Sc4AuNi2Zn (space group R-3m) was studied in SevenNet-0 (machine-learned potential), where its frequency of the lowest Γ-point optical mode (negative values denote imaginary frequencies) equals 18.94 1/cm.
V2GaC (space group R-3m) was studied in PET-MAD-S 1.6 (machine-learned potential), where its frequency of the lowest Γ-point optical mode (negative values denote imaginary frequencies) equals 133.8 1/cm.
CsSnTe2 (space group I4/mcm) was studied in SevenNet-l3i5 (machine-learned potential), where its frequency of the lowest Γ-point optical mode (negative values denote imaginary frequencies) equals -61.62 1/cm.
Ge2ZrSnO6 (space group Pm) was studied in MACE-MPA-0 (machine-learned potential), where its frequency of the lowest Γ-point optical mode (negative values denote imaginary frequencies) equals 75.87 1/cm.
Within DFT-PBEsol, Lu3ZnN (space group P4/mmm) is found to have a frequency of the lowest Γ-point optical mode (negative values denote imaginary frequencies) of 87.39 1/cm.
Within PET-MAD-S 1.6 (machine-learned potential), PbHgS2 (space group I-42d) is found to have a frequency of the lowest Γ-point optical mode (negative values denote imaginary frequencies) of 24.16 1/cm.
ScHfBi (space group I4/mmm) was studied in PET-OMAD-S (machine-learned potential), where its frequency of the lowest Γ-point optical mode (negative values denote imaginary frequencies) equals 64.57 1/cm.
Zr2HgAl (space group P4/mmm) was studied in SevenNet-l3i5 (machine-learned potential), where its frequency of the lowest Γ-point optical mode (negative values denote imaginary frequencies) equals 65.46 1/cm.
Ba2TlPCl2 (space group P-6m2) (-1.5% uniaxial strain along [1-100]) was studied in DFT-PBEsol, where its frequency of the lowest Γ-point optical mode (negative values denote imaginary frequencies) equals 26.27 1/cm.
Within PET-MAD-S 1.6+D3(BJ) (machine-learned potential), CIN (space group P4/nmm) is found to have a frequency of the lowest Γ-point optical mode (negative values denote imaginary frequencies) of 53.03 1/cm.
Within rVV10, CH6BF4N3 (space group R3m) (at 2 GPa) is found to have a frequency of the lowest Γ-point optical mode (negative values denote imaginary frequencies) of 53.23 1/cm.
Within PET-MAD-S 1.6 (machine-learned potential), AgGa6Sn (space group P4/mmm) is found to have a frequency of the lowest Γ-point optical mode (negative values denote imaginary frequencies) of -53.47 1/cm.
Within SevenNet-0 (machine-learned potential), Cu2SnSeTe2 (space group Cmc21) is found to have a frequency of the lowest Γ-point optical mode (negative values denote imaginary frequencies) of 30.04 1/cm.
Within PET-OMat-S (machine-learned potential), Zr2VGe6 (space group C222) is found to have a frequency of the lowest Γ-point optical mode (negative values denote imaginary frequencies) of 85.40 1/cm.
C7H10N2O2 (space group P-1) was studied in PET-MAD-S 1.6+D3(BJ) (machine-learned potential), where its frequency of the lowest Γ-point optical mode (negative values denote imaginary frequencies) equals 53.71 1/cm.
Within PET-OMat-S (machine-learned potential), IrMgIn3 (space group Pm-3m) is found to have a frequency of the lowest Γ-point optical mode (negative values denote imaginary frequencies) of 41.10 1/cm.
ScAuGa (space group P-6m2) was studied in DFT-PBEsol, where its frequency of the lowest Γ-point optical mode (negative values denote imaginary frequencies) equals 87.88 1/cm, its R at 589 nm equals 47.47 %, its 589 nm refractive index equals 2.531, its imaginary part of the refractive index at 589 nm equals 2.608 and its imaginary part of the refractive index at 193 nm equals 2.253.
Rh2Pd2SbAs (space group P4mm) was studied in DFT-PBEsol, where its frequency of the lowest Γ-point optical mode (negative values denote imaginary frequencies) equals 58.79 1/cm.
Within MACE-MPA-0 (machine-learned potential), Pb3Zn3S2Se4 (space group Cm) is found to have a frequency of the lowest Γ-point optical mode (negative values denote imaginary frequencies) of 11.13 1/cm.
Fe3Co3Ni (space group I4mm) was studied in SevenNet-l3i5 (machine-learned potential) (remark: doubtful: it relaxed to a cell whose proportions differ from the given one's by over 8%), where its frequency of the lowest Γ-point optical mode (negative values denote imaginary frequencies) equals 96.78 1/cm.
Ta12Cu3Ni (space group I4/mmm) was studied in MACE-MPA-0 (machine-learned potential), where its frequency of the lowest Γ-point optical mode (negative values denote imaginary frequencies) equals -58.42 1/cm.
UFe2P2 (space group P4/nmm) (under biaxial strain of +1.5% in the (001) plane) was studied in MACE-MPA-0 (machine-learned potential), where its frequency of the lowest Γ-point optical mode (negative values denote imaginary frequencies) equals 57.61 1/cm.
Zn2InSb2 (space group I4/mmm) was studied in DFT-PBEsol, where its frequency of the lowest Γ-point optical mode (negative values denote imaginary frequencies) equals 49.79 1/cm.
Within PET-MAD-S 1.6 (machine-learned potential), LaAuZn2Si (space group Imm2) is found to have a frequency of the lowest Γ-point optical mode (negative values denote imaginary frequencies) of 61.85 1/cm.
Within DFT-HSE06, Nb6FeBi2 (space group P-62m) is found to have a frequency of the lowest Γ-point optical mode (negative values denote imaginary frequencies) of -35.66 1/cm.
Within PET-MAD-S 1.6 (machine-learned potential), WPd (space group P4/nmm) is found to have a frequency of the lowest Γ-point optical mode (negative values denote imaginary frequencies) of 102.7 1/cm.
Within PET-MAD-S 1.6 (machine-learned potential), Ti2BiAs (space group R-3m) is found to have a frequency of the lowest Γ-point optical mode (negative values denote imaginary frequencies) of 102.3 1/cm.
Within DFT-PBEsol, Sr2ScTaO6 (space group P4/mmm) is found to have a frequency of the lowest Γ-point optical mode (negative values denote imaginary frequencies) of -28.36 1/cm, a ⟨ε∞⟩ of 4.872 and a n∞ (orientational average) of 2.207.
Within HSE06+D3(BJ), C14H9I (space group Pnma) is found to have a frequency of the lowest Γ-point optical mode (negative values denote imaginary frequencies) of 19.03 1/cm.
Within MACE-MPA-0 (machine-learned potential), LaBiO2 (space group R-3m) is found to have a frequency of the lowest Γ-point optical mode (negative values denote imaginary frequencies) of 32.58 1/cm.
Ga4Al3P3As4 (space group Imm2) was studied in SevenNet-0 (machine-learned potential), where its frequency of the lowest Γ-point optical mode (negative values denote imaginary frequencies) equals 48.44 1/cm.
W3Pt2Ni (space group P4/mmm) was studied in HSE03, where its frequency of the lowest Γ-point optical mode (negative values denote imaginary frequencies) equals 77.91 1/cm.